First-principles data

crystal & symmetry & theory & compression modulus [GPa] & experiment \\
\hline
alpha-germanium monosulfide & - & r2SCAN+rVV10 & 30 & bulk modulus = 40.7 GPa (alpha-SnS type) \\
Fe2Co2MnNi & P4/mmm, #123 & MACE-MPA-0 (machine-learned potential) & 177 & - \\